Simulation summary

Q: What does a calculation of effective masses (r2SCAN on HSE06's structure, without spin-orbit coupling) give for rhombohedral BeP2N4 in R-3?
A: The VB1–VB2 splitting at the VBM is 0.76 eV.

Q: What does a calculation of effective masses (r2SCAN on HSE06's structure, without spin-orbit coupling) give for orthorhombic AlSiCN in Pmn21?
A: The VB1–VB2 splitting at the VBM is 0.18 eV.

Q: What does a calculation of effective masses (r2SCAN on HSE06's structure, without spin-orbit coupling) give for orthorhombic ordered Ga0.5Al0.5Br2 in Pnna?
A: The VB1–VB2 splitting at the VBM is 0.16 eV.